Crystal	Method	d(C–H) at the transition state for the bond being cleaved [Å]	H–O distance in the transition state, forming bond [Å]	Imaginary frequency of the transition state (magnitude, rigid slab) [1/cm]	q_Bader(ads) at the TS [e]	ΔE_ZPE‡ for the forward reaction [eV]
Ru(CH2CHCHCH2)* + O* → Ru(CH2CHCHCH)* + OH* step on the (10-15) surface of Ru	rev-vdW-DF2	1.51	1.30	1638	-0.88	-0.13